Relaxed structures from a DFT study of Ga on Al's site next to a vacancy of Al in Al2O3 (R-3c)

They can include metastable forms, forms that only their symmetry keeps from distorting, and reference structures, such as a clean host or a free molecule. Many lattices were held, and may come from another functional. Learned potentials proposed many of the starting structures, and made any amorphous part.

A supercell with the defect (74 Al, 1 Ga and 114 O atoms, charge -2, net moment 1 μB), relaxed in HSE06:
189
Lattice="4.7596 10.9917 -4.3321 7.1393 -9.6178 -4.3321 -11.8989 -1.374 -4.3321" pbc="T T T"
Al -0.003 0.014 -11.051
Al 0.005 -2.745 -10.584
Ga -2.539 1.257 -10.551
Al 2.391 1.361 -10.608
O -3.107 -5.388 -9.755
O -3.112 -2.867 -9.771
O 4.017 1.264 -9.767
O -3.148 2.898 -9.753
O 1.651 2.856 -9.756
O -0.924 4.118 -9.758
O -0.919 -4.126 -9.746
O 1.653 -2.864 -9.741
O -0.716 -1.277 -9.729
O 4.028 -1.267 -9.726
O 1.466 -0.005 -9.743
O -0.701 1.249 -9.732
O -3.103 5.398 -9.748
O -3.288 -0.092 -9.604
O 6.212 0.003 -9.635
O 8.79 1.252 -9.63
Al -4.764 -5.487 -8.92
Al 0.007 -5.501 -8.896
Al -2.368 -1.402 -8.865
Al 2.376 -1.382 -8.906
Al 7.164 -1.411 -8.947
Al -0.004 2.738 -8.918
Al -4.784 2.759 -8.871
Al 4.711 2.751 -8.91
Al -2.377 6.88 -8.901
Al 7.137 1.376 -8.683
Al -4.736 0.049 -8.488
Al -4.754 -8.235 -8.43
Al -2.383 -4.132 -8.426
Al 2.387 -4.138 -8.407
Al 0 0.001 -8.413
Al 4.729 -0.04 -8.422
Al 9.57 -0.009 -8.423
Al -2.386 4.124 -8.425
Al 2.376 4.122 -8.426
Al -4.751 8.264 -8.403
O 7.858 -0.126 -7.69
O 5.497 1.474 -7.678
O 8.041 2.744 -7.727
O -3.838 -9.615 -7.585
O -6.402 -8.32 -7.631
O -1.669 -8.342 -7.597
O -4.031 -6.75 -7.59
O 0.729 -6.765 -7.558
O -6.221 -5.493 -7.59
O -1.458 -5.495 -7.582
O 3.305 -5.498 -7.58
O -4.039 -4.236 -7.596
O 0.729 -4.232 -7.575
O 5.492 -4.225 -7.592
O -1.65 -2.652 -7.585
O -6.404 -2.634 -7.613
O 3.106 -2.64 -7.571
O 7.878 -2.649 -7.599
O -3.848 -1.385 -7.569
O 0.922 -1.38 -7.572
O 10.452 -1.386 -7.575
O -6.425 -0.125 -7.575
O 3.097 -0.117 -7.572
O -4.023 1.511 -7.562
O 0.743 1.487 -7.574
O 10.285 1.466 -7.579
O -1.451 2.743 -7.596
O 3.303 2.751 -7.594
O -4.03 4.03 -7.579
O 0.728 4.007 -7.588
O -6.405 5.615 -7.576
O -1.651 5.609 -7.587
O 3.112 5.605 -7.585
O 0.919 6.846 -7.602
O -3.836 6.878 -7.579
O -6.403 8.135 -7.568
O -1.641 8.138 -7.559
O -4.021 9.736 -7.581
O 5.674 -1.382 -7.544
O -1.618 -0.125 -7.538
O -6.225 2.79 -7.541
O 5.489 4.024 -7.547
Al 0.002 5.494 -6.75
Al 2.403 -7.021 -6.733
Al -7.133 -6.888 -6.746
Al -2.38 -6.871 -6.743
Al -0.011 -2.753 -6.727
Al 4.763 -2.75 -6.731
Al 9.526 -2.754 -6.736
Al -4.751 -2.734 -6.73
Al -7.118 1.378 -6.742
Al -2.385 1.364 -6.733
Al 2.4 1.39 -6.741
Al -4.753 5.496 -6.728
Al 4.755 5.485 -6.719
Al -2.26 9.717 -6.735
Al -4.763 -5.495 -6.27
Al 0.025 -5.505 -6.258
Al 4.742 -5.499 -6.283
Al 2.366 -1.373 -6.256
Al 7.17 -1.344 -6.343
Al -9.514 2.744 -6.267
Al 0.002 2.743 -6.268
Al 4.904 2.705 -6.266
Al -2.385 6.898 -6.262
Al 2.391 6.885 -6.284
Al 7.144 6.873 -6.252
Al -2.403 -1.358 -6.229
Al -7.112 -1.332 -6.212
Al -4.752 2.731 -6.229
O -3.289 -2.79 -5.46
O -7.915 0.133 -5.46
O -3.073 2.672 -5.458
O 6.421 -8.125 -5.425
O -0.93 -6.861 -5.417
O 3.844 -6.855 -5.448
O -3.112 -5.613 -5.423
O 1.649 -5.595 -5.396
O 6.412 -5.593 -5.437
O -5.497 -4.019 -5.427
O -0.723 -4.019 -5.415
O 4.031 -4.004 -5.416
O -8.051 -2.734 -5.421
O 1.451 -2.744 -5.408
O 6.223 -2.737 -5.431
O -10.257 -1.486 -5.412
O -5.485 -1.505 -5.422
O -0.733 -1.493 -5.402
O 4.002 -1.487 -5.399
O -3.097 0.125 -5.419
O 1.649 0.118 -5.408
O -10.445 1.38 -5.422
O -5.697 1.381 -5.424
O -0.904 1.38 -5.41
O 3.857 1.367 -5.441
O 1.659 2.641 -5.42
O -7.878 2.651 -5.412
O -5.48 4.238 -5.399
O -0.719 4.236 -5.426
O 4.045 4.229 -5.416
O -3.296 5.51 -5.417
O 1.466 5.497 -5.427
O 6.217 5.518 -5.399
O -0.729 6.749 -5.423
O 4.033 6.761 -5.411
O 1.658 8.337 -5.443
O 6.422 8.362 -5.408
O 3.846 9.608 -5.403
O 1.643 -8.13 -5.303
O 6.357 -0.038 -5.254
O 6.378 2.671 -5.281
Al 4.787 -8.199 -4.576
Al -2.379 -4.121 -4.579
Al 2.372 -4.111 -4.571
Al -9.52 0.003 -4.573
Al -0.01 -0.002 -4.563
Al -2.382 4.125 -4.58
Al 2.404 4.128 -4.591
Al 4.772 8.245 -4.572
Al 4.65 0.006 -4.507
Al -4.756 0.005 -4.363
Al 2.355 -6.819 -4.096
Al 4.757 -2.757 -4.106
Al -4.754 -2.747 -4.109
Al -0.02 -2.746 -4.072
Al -7.142 1.375 -4.111
Al -2.381 1.383 -4.109
Al 2.354 1.396 -4.092
Al 0.005 5.48 -4.103
Al 4.762 5.5 -4.088
O -3.995 -1.342 -3.359
O -6.305 0.01 -3.365
O -3.979 1.335 -3.36
O -1.629 2.875 -3.269
O 3.114 2.869 -3.263
O 0.931 4.12 -3.259
O 3.109 5.389 -3.253
O 3.11 -5.365 -3.247
O 0.92 -4.115 -3.236
O -1.66 -2.858 -3.249
O 3.11 -2.848 -3.246
O 0.727 -1.261 -3.243
O -1.466 0.007 -3.226
O 3.271 0.01 -3.246
O 0.724 1.266 -3.249
Al 2.375 -1.367 -2.391
Al -2.521 -1.314 -2.401
Al -0.004 2.754 -2.411
Al -0.024 -0.015 -1.923
